Simulation summary

HSE06 run on interstitial H near the interface of SiO2 on relaxed Si0.25Ge0.75(001), z = 8.6 Å into Si0.25Ge0.75 from interface 1, at charge +1 1 Ge and 1 Si neighbours, at charge -1 1 Si neighbours (remark: one site in one model; a metastable level; this method missed its lab check) finished: defect level above the Si0.25Ge0.75 VBM for a change of charge from +1 to 0 with atoms frozen in the initial-state geometry = 0.69 eV, Franck-Condon shift in the final state of the +1 → 0 charge transition = 0.08 eV, defect level above the Si0.25Ge0.75 VBM for a change of charge from 0 to +1 with atoms frozen in the initial-state geometry = 0.53 eV, Franck-Condon shift in the final state of the 0 → +1 charge transition = 0.08 eV, total mass-weighted displacement, +1/0 = 1.7 amu^½ Å